Computed values

Within rev-vdW-DF2, WHfTe4 [P2/m] is found to have a mean bond length between the W site and its 6 nearest neighbours of 2.778 Å.
ordered WS1.75Se0.25 [Pm] was studied in PBE+D3(BJ), where its mean bond length between the W site and its 6 nearest neighbours equals 2.424 Å.